First-principles data

Within r²SCAN+rVV10, a surface Mo atom (bonded to H and 10 Mo, and to C and Co of the adsorbate; 0.1 Å above the adsorbate-free surface's top heavy atom) beside intact adsorbed CoCp2 on bare (110)-oriented molybdenum surface (0.89 nm⁻² coverage) (remark: partly dissociated, with a bond stretched by over 18%) is found to have a bond length d(Mo-H) of 2.13 angstrom, a shortest Mo-Mo bond distance of 2.71 angstrom, a d_max(Mo–Mo) of 3.17 angstrom, a length of the Mo-C bond to the adsorbed species of 2.26 angstrom and a length of the Mo-Co bond to the adsorbed species of 2.87 angstrom.